Calculated properties

crystal; space group; system; functional; remark; result
Al3Fe3S4O4; R3m; -; PBE; -; cell volume per atom 13.4 Å^3/atom
ZnHgCdSe3; P3m1; -; PBEsol; -; "crystal density 6.426 g/cm^3; average distance from each atom to its closest neighbor 2.544 Å; cell length a 4.208 Å; unit-cell parameter c 10.37 Å; Se-site bond length averaged over the 4 nearest neighbours 2.585 Å"
RuBiSc2O6; R3; -; PBEsol; -; "density of electronic states g(E) within roughly 0.2 eV on either side of the Fermi level 0.471 states/eV per atom; spin polarization near EF -96.76 %; maximum local spin moment 0.755 Bohr magnetons"
Y2ScAlN4; R3m; -; LDA; doubtful: it includes the strain energy of another functional's geometry; enthalpy of formation -1.87 eV/atom
TiHfPb2O6; P4/mmm; -; PBE; -; enthalpy of formation -2.36 eV/atom
chalcopyrite CuBSe2; -; -; PET-OMat-S+D3(BJ) (machine-learned potential); -; cell volume per atom 16.6 Å^3/atom
Ga3P2As; I-4m2; -; MACE-MPA-0+D3(BJ) (machine-learned potential); -; "elastic stiffness c44 53.84 GPa; ν_VRH 0.286; empirical-model Hv 6.230 GPa; longitudinal sound velocity vl (polycrystalline) 5.509 km/s; speed of sound (shear waves, polycrystal) 3.014 km/s; θD from the mean sound velocity 362.2 K"
AlInZn3O6; R3m; uniaxially strained by +2% along [0001]; PBEsol; -; "E_strained − E_unstrained 2.824 meV per atom; uniaxial normal stress (compression negative) 4.013 GPa"
ZnCdO2; Cm; uniaxially strained by +0.5% along [010]; PBE; doubtful: the gap is so narrow that the bands may be crossed or inverted; calculated direct band gap 0.033 eV
NiCoZrSi2; I-4m2; -; SevenNet-0 (machine-learned potential); -; cell volume per atom 13.7 Å^3/atom
EuVGe3; P63/mmc; -; PBE+U; -; cell volume per atom 19.6 Å^3/atom
HfMo2C2Si; P3m1; -; MACE-MPA-0 (machine-learned potential); -; elastic stiffness c44 85.29 GPa